Calculated properties

gas-phase formation of Ti(C2H5)F3 and Zn(C2H5)F from TiF4 and Zn(C2H5)2 via ligand exchange by ωB97X-D3(BJ) => Ti-C distance (new bond in the first product) 2.03 Å, Ti-C Mayer bond order (new bond in the first product) 1.10, Hirshfeld charge on the Ti in the first product 0.71 e, Zn-F distance (new bond in the second product) 1.76 Å, Zn-F Mayer bond order (new bond in the second product) 0.79, Hirshfeld charge on the Zn in the second product 0.56 e